ωB97X-D3(BJ) run on gaseous Hf(NEtMe)2⁻, doublet, anion of: bis(ethylmethylamido)hafnium (remark: more diffuse functions might bind the anion more) finished: center-to-ligand Hf-N separation = 2.108 Å, θ(N–Hf–N) = 133 deg